First-principles data

1. In5AlN6 (space group P3m1), neutral Al interstitial, 36-atom cell: DFT-PBEsol largest shift of a host atom 0.614 Å
2. LaYHf$_{2}$O$_{7}$ (space group Imma, no. 74), neutral vacancy on the O sublattice (site 3 of 4), 44 atoms/cell: DFT-PBEsol largest shift of a host atom 0.228 Å
3. Ge$_{4}$Si (space group Imm2, no. 44), neutral Ge self-interstitial, 30 atoms/cell: DFT-r2SCAN largest shift of a host atom 2.565 Å
4. hexagonal lithium antimonide, neutral Sb self-interstitial, 24 atoms/cell: DFT-PBEsol largest shift of a host atom 2.273 Å